Relaxed structures from a DFT study of Fe on Ga's site at the Sb core of the 30° Shockley partial in GaSb (F-43m)

They can include metastable forms and reference structures, such as a clean host or a free molecule. Learned potentials proposed many of the starting structures, and made any amorphous part.

The defect in the dipole's cell (FeGa287Sb288, charge +1, net moment 4 μB), relaxed in r2SCAN:
576
Lattice="23.1983 -21.2788 1.0439 21.9976 21.2788 -0.9209 0 0 17.3492" pbc="T T T"
Sb 13.515 10.18 -0.389
Ga 16.041 11.053 -0.251
Ga 31.071 11.08 -0.311
Sb 18.602 6.636 -0.199
Sb 26.129 6.625 -0.165
Ga 21.113 7.51 -0.165
Ga 28.626 7.504 -0.222
Sb 21.083 10.167 -0.179
Sb 28.59 10.157 -0.227
Ga 23.59 11.045 -0.174
Sb 16.069 13.718 -0.221
Ga 26.09 14.587 -0.167
Sb 23.708 3.085 -0.078
Ga 18.67 3.982 -0.127
Ga 26.203 3.971 -0.105
Sb 23.59 13.703 -0.136
Ga 18.591 14.595 -0.148
Sb 26.121 17.243 -0.087
Sb 18.658 17.255 -0.056
Ga 21.18 18.154 -0.031
Sb 14.019 -0.481 0.147
Ga 16.464 0.447 0.057
Ga 23.83 0.432 0.052
Ga 14.031 -3.145 0.302
Ga 29.067 -3.096 0.265
Sb 31.692 -7.503 0.434
Sb 34.227 -3.878 0.434
Fe 11.593 -6.842 0.483
Ga 34.21 -6.565 0.535
Sb 11.639 -4.267 0.511
Sb 9.1 -7.561 0.66
Ga 6.611 -3.133 0.77
Ga 36.773 -3.038 0.929
Sb 6.65 -0.454 0.932
Ga 4.214 0.482 1.045
Sb 44.597 -0.458 1.181
Ga 42.121 0.447 1.249
Sb 4.567 3.122 1.304
Sb 36.936 -0.393 1.412
Ga 7.124 3.987 1.372
Sb 7.181 6.649 1.478
Ga 37.317 4.057 1.623
Sb 37.355 6.696 1.66
Ga 9.716 7.5 1.691
Sb 12.358 3.042 1.83
Sb 34.833 3.219 1.828
Ga 32.362 7.569 1.8
Sb 32.343 10.209 1.825
Ga 12.255 11.097 1.752
Ga 14.864 3.974 1.948
Sb 14.809 6.634 1.861
Sb 29.888 6.636 1.937
Sb 17.309 10.176 1.932
Sb 10.369 -0.684 2
Ga 29.95 3.98 2.007
Sb 22.371 6.625 2.014
Ga 17.327 7.516 1.954
Ga 24.874 7.502 2.005
Sb 24.838 10.156 1.992
Ga 27.337 11.034 1.95
Ga 19.824 11.052 1.986
Sb 19.838 13.712 2.026
Sb 27.317 13.685 1.988
Ga 22.348 14.596 2.043
Sb 32.521 -0.437 2.132
Sb 19.94 3.091 2.066
Sb 27.464 3.088 2.067
Ga 22.443 3.97 2.077
Sb 22.402 17.254 2.133
Ga 24.908 18.151 2.108
Sb 25.132 -0.453 2.211
Ga 20.096 0.442 2.242
Ga 27.625 0.434 2.169
Ga 22.766 -17.265 2.347
Sb 17.609 -0.45 2.288
Ga 12.734 0.434 2.261
Sb 20.264 -18.166 2.384
Sb 22.835 -14.609 2.431
Ga 25.346 -13.724 2.441
Ga 22.831 -6.641 2.439
Sb 22.771 -3.986 2.37
Ga 17.753 -3.104 2.393
Ga 25.274 -3.106 2.375
Ga 17.85 -13.707 2.496
Sb 17.854 -11.057 2.521
Sb 25.371 -11.066 2.473
Ga 20.353 -10.176 2.474
Ga 27.886 -10.186 2.519
Sb 20.329 -7.522 2.455
Sb 27.878 -7.527 2.493
Ga 15.299 -6.664 2.531
Sb 15.269 -4.009 2.479
Sb 30.353 -3.979 2.478
Ga 32.863 -3.054 2.531
Ga 30.394 -6.639 2.576
Ga 10.342 -3.276 2.607
Sb 32.941 -11.098 2.684
Ga 12.849 -10.199 2.659
Sb 12.801 -7.551 2.662
Sb 35.476 -7.502 2.739
Ga 34.81 0.706 2.665
Ga 7.808 -6.722 2.826
Sb 7.842 -4.077 2.883
Ga 38.008 -6.655 2.981
Ga 8.112 0.448 2.991
Sb 38.065 -3.992 3.072
Ga 40.612 -3.127 3.164
Sb 3.05 -0.459 3.218
Ga 0.577 0.456 3.286
Sb 40.889 -0.472 3.403
Ga 38.421 0.394 3.51
Sb 8.433 3.065 3.527
Sb 38.54 3.086 3.736
Ga 36.11 7.562 3.846
Ga 10.998 3.884 3.922
Sb 10.995 6.574 3.892
Sb 13.516 10.18 3.949
Ga 33.628 4.171 3.988
Sb 33.59 6.778 3.981
Ga 13.514 7.5 4.003
Ga 31.094 11.057 4.02
Sb 18.596 6.63 4.14
Ga 28.634 7.517 4.112
Sb 28.598 10.168 4.108
Ga 16.038 11.06 4.089
Sb 16.058 13.728 4.122
Sb 16.149 3.089 4.16
Sb 31.21 3.091 4.159
Ga 18.664 3.973 4.215
Ga 26.204 3.969 4.23
Sb 26.14 6.625 4.17
Ga 21.108 7.508 4.174
Sb 21.084 10.166 4.157
Ga 23.591 11.048 4.164
Sb 23.598 13.707 4.201
Ga 18.582 14.597 4.197
Ga 26.1 14.595 4.174
Sb 26.157 17.254 4.246
Ga 31.279 0.409 4.312
Sb 23.712 3.087 4.256
Sb 18.639 17.256 4.296
Ga 21.158 18.153 4.314
Sb 21.393 -0.45 4.396
Sb 28.807 -0.455 4.393
Ga 16.291 0.444 4.427
Ga 23.879 0.435 4.373
Sb 23.999 -18.16 4.511
Ga 26.521 -17.26 4.524
Ga 21.509 -3.103 4.528
Sb 13.791 -0.479 4.543
Ga 19.021 -17.271 4.57
Sb 19.085 -14.613 4.646
Sb 26.596 -14.603 4.614
Ga 21.585 -13.723 4.608
Sb 21.601 -11.065 4.64
Ga 24.108 -10.182 4.638
Sb 24.09 -7.526 4.618
Ga 19.073 -6.645 4.623
Ga 26.601 -6.65 4.646
Sb 19.016 -3.992 4.56
Sb 26.544 -3.994 4.567
Ga 14.007 -3.129 4.643
Ga 29.052 -3.1 4.609
Ga 29.121 -13.725 4.679
Sb 29.158 -11.06 4.702
Ga 16.605 -10.182 4.7
Sb 16.578 -7.534 4.685
Sb 14.117 -11.08 4.793
Ga 31.683 -10.179 4.825
Sb 31.698 -7.502 4.769
Ga 11.551 -6.658 4.849
Sb 34.247 -3.881 4.769
Ga 34.219 -6.566 4.869
Sb 11.522 -3.987 4.859
Sb 9.07 -7.574 4.976
Ga 6.67 -3.145 5.1
Ga 36.816 -3.081 5.245
Sb 6.917 -0.478 5.209
Ga 34.898 0.7 5.178
Ga 4.417 0.453 5.335
Sb 44.51 -0.458 5.553
Ga 42.031 0.449 5.638
Sb 4.595 3.111 5.63
Sb 37.182 -0.463 5.695
Ga 7.138 3.98 5.691
Sb 7.192 6.645 5.802
Ga 37.344 4.062 5.918
Sb 37.364 6.7 5.993
Ga 9.723 7.5 6.021
Sb 34.875 3.198 6.078
Ga 12.255 11.099 6.09
Sb 12.32 3.026 6.187
Sb 14.797 6.619 6.204
Ga 32.354 7.574 6.185
Sb 32.338 10.21 6.185
Ga 14.845 3.952 6.293
Ga 29.94 3.984 6.306
Sb 22.375 6.625 6.348
Sb 29.88 6.639 6.276
Ga 17.318 7.507 6.292
Ga 24.876 7.502 6.337
Sb 17.306 10.169 6.266
Sb 24.84 10.156 6.328
Ga 19.823 11.046 6.323
Ga 27.339 11.031 6.288
Sb 27.324 13.682 6.328
Sb 32.747 -0.38 6.414
Sb 19.946 3.092 6.401
Sb 27.456 3.088 6.407
Ga 22.447 3.971 6.414
Sb 19.842 13.706 6.359
Ga 22.352 14.595 6.377
Ga 24.919 18.158 6.432
Ga 20.122 0.442 6.538
Sb 22.412 17.253 6.459
Sb 17.642 -0.455 6.558
Sb 25.096 -0.457 6.578
Ga 27.575 0.434 6.552
Sb 20.248 -18.164 6.727
Ga 22.755 -17.263 6.69
Sb 22.766 -3.988 6.712
Ga 17.755 -3.108 6.718
Ga 25.268 -3.109 6.715
Sb 22.829 -14.607 6.771
Ga 17.857 -13.705 6.828
Ga 25.339 -13.716 6.781
Sb 25.372 -11.058 6.81
Ga 20.354 -10.175 6.813
Sb 20.326 -7.522 6.797
Sb 27.889 -7.516 6.829
Ga 22.828 -6.642 6.78
Sb 15.275 -4.013 6.799
Sb 30.377 -3.957 6.809
Ga 12.566 0.42 6.761
Sb 17.856 -11.056 6.861
Ga 27.889 -10.178 6.859
Ga 15.319 -6.667 6.857
Ga 30.408 -6.623 6.909
Ga 32.892 -3.016 6.853
Sb 32.943 -11.099 7.02
Ga 12.849 -10.226 6.964
Sb 12.839 -7.587 6.961
Sb 35.471 -7.5 7.081
Ga 10.305 -3.261 7.138
Ga 7.818 -6.727 7.171
Ga 38.001 -6.65 7.332
Sb 7.816 -4.088 7.258
Sb 38.045 -3.986 7.44
Ga 40.587 -3.114 7.516
Sb 3.107 -0.451 7.479
Ga 7.939 0.48 7.497
Ga 0.631 0.458 7.564
Sb 10.29 -0.669 7.751
Sb 40.766 -0.45 7.799
Ga 38.278 0.484 7.948
Sb 8.393 3.091 7.884
Sb 38.51 3.144 8.088
Sb 10.984 6.582 8.234
Ga 36.111 7.563 8.183
Ga 10.977 3.897 8.271
Ga 33.643 4.008 8.3
Sb 33.626 6.665 8.307
Ga 13.508 7.503 8.342
Sb 13.515 10.181 8.286
Sb 28.592 10.155 8.447
Ga 16.041 11.053 8.424
Ga 31.076 11.064 8.363
Sb 16.168 3.087 8.495
Sb 31.176 3.119 8.486
Ga 18.671 3.983 8.548
Sb 18.603 6.638 8.476
Sb 26.129 6.624 8.51
Ga 21.114 7.511 8.51
Ga 28.624 7.503 8.453
Sb 21.085 10.168 8.496
Ga 23.591 11.046 8.501
Sb 16.069 13.718 8.455
Sb 23.592 13.704 8.54
Ga 18.591 14.596 8.528
Ga 26.093 14.588 8.509
Ga 31.406 0.476 8.557
Sb 23.708 3.085 8.596
Ga 26.202 3.971 8.57
Sb 26.121 17.244 8.588
Sb 18.659 17.255 8.619
Ga 21.181 18.155 8.645
Sb 21.339 -0.45 8.747
Sb 28.913 -0.446 8.69
Ga 16.46 0.449 8.732
Ga 23.829 0.431 8.727
Sb 24.011 -18.159 8.838
Ga 26.532 -17.262 8.848
Sb 14.017 -0.483 8.823
Ga 19.017 -17.267 8.916
Sb 26.602 -14.606 8.941
Ga 21.582 -13.722 8.948
Sb 19.003 -3.988 8.9
Sb 26.555 -3.985 8.902
Ga 21.497 -3.103 8.867
Ga 29.067 -3.096 8.94
Sb 19.08 -14.61 8.987
Ga 29.128 -13.735 9.009
Sb 21.605 -11.065 8.977
Sb 29.159 -11.067 9.037
Ga 16.595 -10.186 9.039
Ga 24.111 -10.18 8.976
Sb 16.568 -7.534 9.026
Sb 24.098 -7.523 8.954
Ga 19.063 -6.643 8.964
Ga 26.609 -6.643 8.981
Ga 14.037 -3.146 8.978
Sb 14.098 -11.068 9.133
Sb 31.692 -7.503 9.108
Sb 34.227 -3.878 9.109
Ga 31.682 -10.181 9.161
Ga 11.607 -6.828 9.174
Ga 34.21 -6.564 9.21
Sb 11.627 -4.215 9.182
Sb 9.077 -7.583 9.316
Ga 6.609 -3.13 9.446
Ga 36.773 -3.037 9.604
Sb 6.651 -0.453 9.607
Ga 4.215 0.481 9.72
Sb 44.597 -0.457 9.856
Ga 42.121 0.447 9.924
Sb 4.567 3.122 9.978
Ga 7.122 3.99 10.047
Sb 36.935 -0.392 10.086
Sb 7.18 6.651 10.152
Ga 37.317 4.057 10.3
Sb 37.356 6.696 10.338
Ga 9.717 7.501 10.365
Ga 12.255 11.097 10.427
Sb 12.36 3.045 10.504
Sb 34.833 3.219 10.504
Sb 14.81 6.636 10.536
Ga 32.362 7.565 10.475
Sb 32.342 10.203 10.503
Ga 14.866 3.976 10.622
Sb 29.888 6.635 10.612
Ga 17.328 7.517 10.629
Sb 17.31 10.177 10.607
Ga 27.341 11.036 10.625
Sb 10.368 -0.677 10.679
Sb 19.941 3.092 10.741
Sb 27.464 3.088 10.741
Ga 29.949 3.98 10.681
Sb 22.373 6.626 10.688
Ga 24.874 7.504 10.679
Sb 24.842 10.158 10.666
Ga 19.825 11.053 10.661
Sb 19.84 13.713 10.701
Sb 27.333 13.688 10.659
Ga 22.35 14.597 10.718
Sb 32.521 -0.437 10.807
Ga 27.624 0.434 10.843
Ga 22.443 3.971 10.752
Sb 22.403 17.255 10.808
Ga 24.911 18.152 10.784
Sb 25.132 -0.454 10.886
Ga 12.735 0.438 10.936
Ga 20.096 0.442 10.916
Ga 22.766 -17.265 11.022
Sb 22.771 -3.986 11.044
Ga 25.274 -3.106 11.049
Sb 17.608 -0.45 10.962
Sb 20.263 -18.166 11.058
Sb 22.835 -14.609 11.106
Ga 25.346 -13.724 11.115
Sb 25.371 -11.066 11.147
Ga 20.354 -10.176 11.148
Sb 20.333 -7.523 11.127
Ga 22.834 -6.64 11.113
Ga 17.754 -3.104 11.069
Ga 17.85 -13.709 11.171
Sb 17.856 -11.059 11.195
Ga 27.886 -10.187 11.194
Sb 27.878 -7.527 11.167
Ga 15.316 -6.663 11.206
Sb 15.273 -4.008 11.155
Sb 30.353 -3.979 11.152
Ga 32.863 -3.054 11.206
Ga 12.851 -10.224 11.335
Ga 30.394 -6.639 11.25
Ga 10.338 -3.266 11.291
Ga 34.81 0.706 11.34
Sb 32.941 -11.098 11.359
Sb 12.839 -7.583 11.36
Sb 35.476 -7.502 11.414
Ga 7.829 -6.717 11.506
Sb 7.843 -4.074 11.56
Ga 38.008 -6.654 11.656
Sb 38.065 -3.992 11.746
Ga 8.114 0.452 11.667
Ga 40.612 -3.127 11.839
Sb 3.051 -0.458 11.893
Ga 0.578 0.456 11.961
Sb 40.889 -0.472 12.078
Ga 38.421 0.394 12.185
Sb 8.432 3.068 12.202
Sb 38.54 3.086 12.412
Ga 36.112 7.562 12.527
Ga 10.998 3.884 12.596
Sb 10.994 6.575 12.567
Sb 13.516 10.18 12.624
Ga 33.628 4.172 12.664
Sb 33.59 6.78 12.658
Ga 13.514 7.5 12.678
Ga 31.096 11.058 12.699
Sb 16.15 3.09 12.834
Sb 31.21 3.092 12.834
Sb 18.597 6.631 12.814
Sb 26.141 6.626 12.844
Ga 21.108 7.509 12.848
Ga 28.635 7.518 12.786
Sb 21.085 10.167 12.832
Sb 28.6 10.169 12.783
Ga 23.593 11.048 12.838
Ga 16.038 11.06 12.763
Sb 16.058 13.728 12.796
Ga 26.109 14.595 12.843
Sb 23.713 3.088 12.931
Ga 18.665 3.974 12.889
Ga 26.205 3.97 12.905
Sb 23.603 13.708 12.875
Ga 18.582 14.597 12.872
Sb 26.161 17.254 12.922
Ga 23.88 0.436 13.047
Ga 31.278 0.41 12.987
Sb 18.639 17.256 12.97
Ga 21.158 18.152 12.989
Sb 28.808 -0.455 13.067
Sb 21.394 -0.449 13.07
Ga 16.291 0.444 13.101
Sb 23.999 -18.16 13.185
Ga 19.022 -17.271 13.245
Ga 26.521 -17.26 13.199
Sb 19.019 -3.991 13.235
Sb 26.544 -3.994 13.242
Ga 21.511 -3.102 13.203
Sb 13.791 -0.479 13.216
Sb 19.086 -14.613 13.322
Sb 26.596 -14.603 13.289
Ga 21.585 -13.723 13.282
Sb 21.602 -11.065 13.314
Ga 24.108 -10.182 13.312
Sb 24.09 -7.526 13.293
Ga 26.601 -6.65 13.321
Ga 19.083 -6.644 13.298
Ga 14.009 -3.129 13.32
Ga 29.052 -3.1 13.284
Ga 29.121 -13.725 13.355
Sb 29.158 -11.06 13.377
Ga 16.608 -10.183 13.374
Sb 16.592 -7.534 13.355
Sb 31.698 -7.502 13.444
Sb 34.246 -3.88 13.443
Sb 14.121 -11.081 13.473
Ga 31.683 -10.179 13.5
Ga 11.563 -6.665 13.521
Ga 34.219 -6.566 13.544
Sb 11.526 -3.993 13.536
Sb 9.079 -7.574 13.659
Ga 6.675 -3.147 13.778
Ga 36.815 -3.081 13.92
Sb 6.916 -0.479 13.883
Ga 34.898 0.7 13.854
Ga 4.417 0.453 14.011
Sb 44.511 -0.458 14.228
Ga 42.032 0.449 14.312
Sb 4.596 3.111 14.305
Sb 37.182 -0.463 14.37
Ga 7.139 3.979 14.367
Sb 7.192 6.644 14.478
Ga 37.344 4.062 14.594
Sb 37.366 6.699 14.671
Ga 9.723 7.5 14.696
Sb 34.875 3.199 14.754
Ga 12.255 11.099 14.764
Sb 12.319 3.025 14.861
Sb 14.797 6.618 14.878
Ga 32.356 7.583 14.86
Sb 17.306 10.168 14.941
Sb 32.344 10.221 14.865
Ga 14.845 3.951 14.966
Ga 29.941 3.986 14.981
Sb 22.375 6.626 15.023
Sb 29.883 6.642 14.951
Ga 17.318 7.506 14.966
Ga 24.877 7.502 15.011
Sb 24.839 10.156 15.002
Ga 19.823 11.045 14.997
Ga 27.338 11.031 14.963
Sb 19.843 13.705 15.033
Sb 27.323 13.681 15.003
Ga 22.353 14.594 15.049
Sb 32.747 -0.379 15.089
Sb 19.947 3.092 15.076
Sb 27.458 3.089 15.081
Ga 22.448 3.971 15.088
Sb 22.412 17.253 15.133
Ga 24.919 18.156 15.107
Sb 17.644 -0.454 15.231
Ga 20.125 0.442 15.212
Ga 27.576 0.435 15.226
Sb 25.097 -0.456 15.252
Sb 20.248 -18.164 15.402
Ga 22.756 -17.263 15.364
Sb 22.829 -14.607 15.446
Sb 22.767 -3.988 15.387
Ga 17.756 -3.108 15.392
Ga 25.269 -3.108 15.39
Ga 12.569 0.42 15.435
Ga 17.857 -13.703 15.503
Ga 25.34 -13.716 15.455
Sb 17.857 -11.054 15.537
Sb 25.371 -11.058 15.485
Ga 20.354 -10.175 15.489
Ga 27.889 -10.178 15.534
Sb 20.328 -7.522 15.474
Sb 27.888 -7.516 15.504
Ga 15.323 -6.672 15.52
Ga 22.83 -6.642 15.456
Sb 15.275 -4.016 15.475
Sb 30.377 -3.957 15.483
Ga 32.892 -3.016 15.527
Ga 12.854 -10.2 15.638
Ga 30.408 -6.623 15.584
Sb 32.943 -11.099 15.695
Sb 12.834 -7.554 15.66
Sb 35.471 -7.501 15.756
Ga 10.318 -3.271 15.821
Ga 7.821 -6.734 15.858
Sb 7.824 -4.091 15.937
Ga 38 -6.651 16.007
Sb 38.045 -3.986 16.114
Ga 40.587 -3.115 16.19
Sb 3.107 -0.452 16.154
Ga 0.631 0.458 16.238
Ga 7.94 0.473 16.171
Sb 10.294 -0.675 16.425
Sb 40.766 -0.451 16.474
Ga 38.278 0.483 16.623
Sb 8.395 3.086 16.559
Sb 38.511 3.143 16.763
Ga 10.977 3.896 16.946
Sb 10.984 6.582 16.908
Ga 36.109 7.571 16.858
Ga 33.643 4.011 16.975
Sb 33.626 6.668 16.982
Ga 13.508 7.502 17.016
Ga 31.406 0.477 17.231
Sb 16.167 3.086 17.17
Sb 31.177 3.121 17.16
Sb 21.339 -0.45 17.421
Sb 28.913 -0.446 17.365
Sb 24.011 -18.16 17.513
Ga 26.532 -17.262 17.523
Ga 21.498 -3.102 17.542
Ga 19.018 -17.267 17.591
Sb 26.602 -14.606 17.616
Ga 21.582 -13.722 17.623
Sb 24.098 -7.523 17.63
Ga 19.059 -6.644 17.639
Sb 19.003 -3.988 17.574
Sb 26.556 -3.985 17.577
Sb 19.081 -14.609 17.662
Ga 29.128 -13.735 17.685
Sb 21.605 -11.064 17.653
Sb 29.159 -11.067 17.712
Ga 16.593 -10.182 17.714
Ga 24.111 -10.18 17.651
Sb 16.562 -7.53 17.701
Ga 26.609 -6.642 17.656
Sb 14.094 -11.058 17.808
Ga 31.682 -10.181 17.836
